DFT results

Within r2SCAN meta-GGA, rhombohedral RbCaRhH6 (R3m) is found to have a density of 2.94 g/cc, a formation energy with respect to competing phases of 20 meV/atom and a cohesive energy (E_coh) of 2.97 eV per atom.
Within r2SCAN meta-GGA, Chevrel-phase LuMo6Se8 is found to have a density of 7.52 g/cc, a formation energy with respect to competing phases of 33 meV/atom, a cohesive energy (E_coh) of 4.69 eV per atom and an electronic density of states at the Fermi level N(EF) of 0.49 per eV per atom.
Within r²SCAN+rVV10, orthorhombic LiGe2SbTe4 (Cmmm) is found to have a density of 6.03 g/cc, a formation energy with respect to competing phases of 32 meV/atom and a cohesive energy (E_coh) of 3.08 eV per atom.
K2Na2Au (P4/nmm) (no spin) was studied in r2SCAN meta-GGA, where its density equals 2.19 g/cc, its cohesive energy (E_coh) equals 1.56 eV per atom and its electronic density of states at the Fermi level N(EF) equals 0.504 per eV per atom.
orthorhombic K2Te2Se (Immm) was studied in r²SCAN+rVV10, where its density equals 4.09 g/cc and its cohesive energy (E_coh) equals 2.72 eV per atom.
trigonal Li2PdCl6 (P-31m) was studied in r²SCAN+rVV10, where its density equals 3.13 g/cc and its cohesive energy (E_coh) equals 2.93 eV per atom.
monoclinic Te3O8 (C2) was studied in r²SCAN+rVV10, where its density equals 5.89 g/cc, its formation energy with respect to competing phases equals 18 meV/atom and its cohesive energy (E_coh) equals 3.78 eV per atom.
Within DFT (PBEsol), tetragonal Li6Zr2Pt4Cd3 (I4/mmm) is found to have a density of 9.07 g/cc and an electronic density of states at the Fermi level N(EF) of 0.44 per eV per atom.
Within r2SCAN meta-GGA, cubic Th2AlBi (Fm-3m) is found to have a density of 10.09 g/cc, a formation energy with respect to competing phases of 353 meV/atom, a cohesive energy (E_coh) of 4.67 eV per atom and an electronic density of states at the Fermi level N(EF) of 1.49 per eV per atom.
Within r²SCAN+rVV10, BiSnTe (P-3m1) is found to have a density of 7.36 g/cc, a formation energy with respect to competing phases of 41 meV/atom, a cohesive energy (E_coh) of 2.99 eV per atom and an electronic density of states at the Fermi level N(EF) of 0.04 per eV per atom.
Zr3Nb6Ge2C7 (R-3m) was studied in r2SCAN meta-GGA, where its density equals 7.41 g/cc, its formation energy with respect to competing phases equals 16 meV/atom, its cohesive energy (E_coh) equals 7.24 eV per atom and its electronic density of states at the Fermi level N(EF) equals 0.39 per eV per atom.
LiInP2O7 (P21) was studied in r2SCAN meta-GGA, where its density equals 3.53 g/cc, its formation energy with respect to competing phases equals -23 meV/atom and its cohesive energy (E_coh) equals 5.15 eV per atom. Experimentally, it has a density of 3.58 g/cm³ (monoclinic, calculated from lattice parameters).